bis(1-dimethylamino-2-methyl-2-propoxo)nickel adsorbed on hydroxylated α-Al2O3(0001), with 15.3 bridging OH per nm², coverage 0.73 per nm², intact by r²SCAN+rVV10 → shortest adsorbate-surface H(ads)···O(surf) contact (non-bonded) 2.09 Å
C2H2 adsorbed on hydroxylated α-quartz SiO2(0001) with 9.7 geminal OH groups per nm², non-dissociative adsorption, θ = 0.70 nm⁻² by r²SCAN+rVV10 → shortest adsorbate-surface H(ads)···O(surf) contact (non-bonded) 2.37 Å, largest adsorption-induced change in C-H bond length 0.002 Å, largest C-C bond length change, adsorbed minus free molecule 0.001 Å